Simulation summary

Q: What does PET-OMat-S (machine-learned potential) give for In2TeS (space group R-3m)?
A: The shear modulus (Hill average) is 12.73 GPa, the Young's modulus (Hill average) is 35.00 GPa, the elastic constant C11 is 68.73 GPa, the elastic constant C12 is 42.48 GPa, the elastic constant C13 is 36.99 GPa and the elastic constant C33 is 54.29 GPa.

Q: What does SevenNet-l3i5 (machine-learned potential) give for Ag2CdPb (space group Pmm2, orthorhombic)?
A: The shear modulus (Hill average) is 5.30 GPa, the Young's modulus (Hill average) is 15.37 GPa, the Poisson's ratio (Hill average) is 0.452, the longitudinal speed of sound in a polycrystal is 2.463 km/s, the transverse speed of sound in a polycrystal is 0.733 km/s and the elastic Debye temperature is 88.02 K.